First-principles data

| Formula | Space group | Case | Method | Remark | Result |
|---|---|---|---|---|---|
| non-crystalline HfO₂ with 6.7 surface OH groups per square nanometer | - | reaction toluidine → toluidine* (which only swaps a proton with the surface; toluidine = p-toluidine), 1.19 nm² cell, gas at 10 Pa | transition-state theory on optB88-vdW//r2SCAN+rVV10 | r2SCAN+rVV10 missed its lab check on sticking probabilities; one patch of a glass that a learned potential made; other bonds change too; the step only swaps a proton, and leaves the molecule whole | log10 of the backward rate constant (s⁻¹) at 250 °C 1.8 |
| NiAl | Pm-3m | H trapped at a vacancy of Ni, H next to 1 Ni | RPBE on rescaled r2SCAN geometries | not checked against measurements | vacancy trapping energy of interstitial hydrogen neglecting zero-point energy (positive when trapping is favorable) 0.34 eV; vacancy trap binding energy for the hydrogen interstitial (attraction positive, r2SCAN ZPVE included) 0.34 eV |
| the gas-phase dissociative electron attachment e⁻ + LiH → Li + H⁻ | - | - | CCSD(T)//ωB97X-D3(BJ) | not checked against measurements | thermochemical threshold at 0 K 1.67 eV |
| bare Ru(0001) | - | C atom (in C12H10Mo; bonded to H and 2 C, and to 2 Ru of the surface) of reacted Mo(C6H6)2 (split into C12H10Mo (on Ru) and 2 × H (on Ru)), coverage 0.99 per nm² | r2SCAN on r2SCAN+rVV10 geometries | other products may be lower | Bader effective charge of carbon in the ground state -0.26 e; QTAIM charge of C in the presence of the core hole, including the hole's charge -1.17 e; Bader electron gain ΔN of the adsorbate in response to core ionization (overestimates the transferred charge) 0.93 |
| gas-phase dissociation SnMeBr2 → SnMeBr + Br | - | - | PBE0-D3(BJ)//ωB97X-D3(BJ) | not checked against measurements | D_0 2.11 eV |
| gas-phase dissociative electron attachment e⁻ + NHtBu → tBu⁻ + NH | - | parent molecule: tert-butylaminyl radical | r2SCAN-D4//ωB97X-D3(BJ) | not checked against measurements | thermochemical threshold at 0 K 3.34 eV |
| As substitutional at the Se site of freestanding single-layer 2H-MoSe₂ | - | - | HSE | such sites, shapes and spins missed their lab check | minimum As–Mo distance for defect charge -1 2.54 Å; Bader net charge on arsenic in charge state -1 -0.34 e |
| gaseous TeMe2⁻ | - | doublet, anion of: dimethyltellurium | ωB97X-D3(BJ) | the ion is at best metastable | Hirshfeld atomic charge of Te -0.43 e; least positive partial charge on a single methyl ligand from Hirshfeld population analysis -0.37 e; most positive Hirshfeld charge of an individual coordinated methyl group -0.20 e; Hirshfeld ρ_s(Te) 0.46; minimum Hirshfeld spin population on a single methyl ligand 0.05; Hirshfeld spin pop. per CH3 ligand (max) 0.49 |